Computed values

surface reaction CH₂C(C)O_ads → CHC(C)O_ads + H_ads on single-crystal Mo(111) by optB88-vdW//rev-vdW-DF2 (remark: the same calculation in rev-vdW-DF2 missed its lab check) => transition-state energy relative to the adsorbed reactant 1.07 eV
amorphous-phase InGaZnO₄, O atom (bonded to 3 In; 2.80 Å from the defect) at an O vacancy (charge +2; the missing O was bonded to 3 In and 1 Ga; nearest metals Ga at 2.2 Å, In at 2.2 Å, In at 2.3 Å, In at 2.6 Å and Ga at 3.4 Å) by HSE06 on r2SCAN geometries (remark: such values missed their lab check; a learned potential made the glass) => ¹⁷O NMR quadrupolar coupling parameter C_Q 5.09 MHz
gas-phase dissociative ionization e⁻ + Hf(NHMe)(OMe)3 → Hf(NHMe)(OMe)2 + OCH3⁺ (rearranged) + 2 e⁻ by ωB97M-V//ωB97X-D3(BJ) (remark: not checked against measurements) => thermochemical threshold at 0 K 12.28 eV
cleavage of fluorine from surface-bound SiF₃CH₃, with SiF₂CH₃ and F both staying adsorbed, on C54-TiSi₂(111) terminated by silicon by rev-vdW-DF2 (remark: not checked against measurements) => reaction energy E_rxn, non-interacting separate adsorbates 0.21 eV
the gas-phase reaction SiHCl3 + H2O → SiCl3(OH) + H2 by ωB97M(2)//PBE0-D3(BJ) (remark: not checked against measurements; the barrier from the reactants' complex may be much higher) => enthalpy of activation, ΔH‡, at T = 298 K for a single step, with separated reactants as the zero of enthalpy 146.6 kJ mol⁻¹
Si₀.₅Ge₀.₅(100)-2×1 capped with one Cl per dimer atom, etch step (*Ge)2GeCl2 + HCl(g) → (*Ge)GeCl3 + *GeH (HCl breaking the Ge-Ge back bond; once the site has reacted with 1 Cl2), at a site where one Ge atom starts bonded to Cl at 2.14, Cl at 2.25, Ge at 2.43, Ge at 2.53 Å, 1.22 nm² cell by transition-state theory on HSE06-D3(BJ)//r2SCAN+rVV10 with a ωB97M-V cluster correction (remark: r2SCAN+rVV10 missed its lab check on barriers; includes the strain of a crowded layer; one random arrangement of the alloy) => log10 of the rate per empty site in s⁻¹ for gas-phase reactant at 1 Torr crossing the barrier at 25 °C -16.4, log10 of the rate per empty site in s⁻¹ for gas-phase reactant at 1 Torr crossing the barrier at 250 °C -7.9, log10 of the rate per empty site in s⁻¹ for gas-phase reactant at 1 Torr crossing the barrier at 600 °C -3.2, lg(k/s⁻¹) at 25 °C, reactant already adsorbed -11.3, lg(k/s⁻¹) at 250 °C, reactant already adsorbed -1.2, lg(k/s⁻¹) at 600 °C, reactant already adsorbed 4.2
otherwise H-covered Si(001)-2×1, reaction Cl* + H* → HCl(g) (recombinative desorption) at the two atoms of one dimer (Si-Cl and C-H), 2.36 nm² cell by rev-vdW-DF2//r2SCAN+rVV10 (remark: not checked against measurements) => E_rxn to fully separated products 3.00 eV, ΔE_r to the adsorbed product state, prior to desorption 2.61 eV, desorption energy E_des (gaseous product) 0.40 eV
pair of neutral C and Mo atoms in vacuum, lowest electronic state found, relative to the separate atoms by scalar-relativistic PBE0 (remark: not checked against measurements) => interatomic potential at 0.9 Å 58.08 eV, interatomic potential at 1 Å 30.84 eV, interatomic potential at 1.1 Å 15.03 eV, interatomic potential at 1.2 Å 5.823 eV, interatomic potential at 1.3 Å 0.491 eV, interatomic potential at 1.4 Å -2.492 eV
slab model of the orthorhombic Pca21 HfO₂ (100) surface (free-standing, 6 cation layers), polar axis c, with 1 HF taken up on each face per 25 Å² cell by r2SCAN+rVV10 (remark: not checked against measurements) => average M–OH bond length for surface OH coordinated to 2 cations 2.15 Å, average Bader charge of surface OH bonded to 2 cations -0.68 e
SnS-structured SnS in the monolayer limit, at +4% strain along the zigzag axis with the other axis held, relaxed from a polar start by DFT (LDA) (remark: not checked against measurements; the polar form is unstable; another form is lower than the polar one) => lattice constant along the armchair (AC) axis 4.028 Å, zigzag-direction cell parameter 4.161 Å, thickness from atomic positions (z_max − z_min) 2.76 Å, polar metal displacement (armchair direction) 0.155 Å, in-plane component of the 2D polarization 136 pC/m, cation effective charge over the full polar displacement 4.6 e
a 6-atom W cluster on bare α-Al2O3(0001), lowest form found, unreacted with the surface by rev-vdW-DF2 (remark: the same calculation in r2SCAN+rVV10 missed its lab check) => per-atom dissociation energy of the supported cluster into isolated adatoms 3.46 eV, detachment energy of one atom to an isolated adatom 4.32 eV, excess energy per atom relative to the bulk metal 2.75 eV, binding energy per atom relative to free atoms (positive = bound) 5.98 eV, fragmentation energy into adsorbed clusters of 4 and 2 atoms 4.81 eV, fragmentation energy into adsorbed clusters of 3 and 3 atoms 4.74 eV
polar orthorhombic (Pca21) ZrO2 with uncompensated vacancies on 3.12% of the O sites, (001) film at -2% biaxial strain, Zr32O62 cell by DFT (LDA) (remark: not checked against measurements) => orientationally averaged static dielectric constant, clamped cell 23.4, static dielectric constant normal to the film at fixed strain 25.0, mean high-frequency relative permittivity 6.09, low-frequency dielectric constant along [100], the long axis, at constant strain 20.5, low-frequency dielectric constant along [010], clamped cell 24.8, polar-axis (c) static dielectric constant, strain-clamped 25.0
Ca/Ti co-substituted wurtzite AlN with cation-site fractions of 8.33% Ca and 8.33% Ti, (0001) film at +3% biaxial strain, one quasi-random Al40Ca4Ti4N48 cell by DFT-PBEsol (remark: not checked against measurements) => static dielectric constant perpendicular to c at fixed strain 10.24, static dielectric constant parallel to c at constant strain, ε_∥^S 13.41
diamond cubic Si (Fd-3m), Pd on Si's site next to interstitial H, charge 0, C1 symmetry, local vibrational mode: the 2nd highest of 2, mainly a stretch of Si-H by DFT-r2SCAN (remark: less sure, as it changed much in a smaller cell) => H→D isotope shift of the defect's harmonic vibrational frequency -278.6 cm⁻¹, ratio of harmonic wavenumbers before and after replacing the H atom in the defect with deuterium 1.376, change in harmonic wavenumber when one silicon-28 atom 1.71 Å from the defect's hydrogen is replaced by silicon-30 -1.5 cm⁻¹
amorphous SiO2 with 4.1 OH per nm², reaction O-H* + Hf(OiPr)4 → O-Hf(OiPr)3* + iPrOH (Hf(OiPr)4 = tetraisopropoxohafnium) at a full inhibitor layer of acetic acid (bound by AcOH + OH* → C2H3O2* + H2O; 3.4 per nm²), less one molecule per cell,, 1.45 nm² cell, gas at 10 Pa by transition-state theory on optB88-vdW//r2SCAN+rVV10 (remark: not checked against measurements; an unconfirmed saddle; one patch of a glass that a learned potential made; the slab has a lower form; with estimated vibrations) => activation energy for reaction out of the adsorbed state from the Arrhenius equation at 250 °C 0.58 eV, log10 of the forward rate constant from the adsorbed state (s⁻¹) at 250 °C 7.5, log10 of the rate constant of the reverse reaction in s⁻¹ at 250 °C 6.5, log10 of the reactive sticking coefficient at 250 °C 0.0
an O vacancy in amorphous In-Ga oxide (In:Ga = 2:1), mean over samples by HISS + transition-state theory with r2SCAN prefactors (remark: a learned potential made the glass; not checked against measurements) => activation energy E_a for diffusion of the defect with charge +2 between 100 and 400 °C 1.54 eV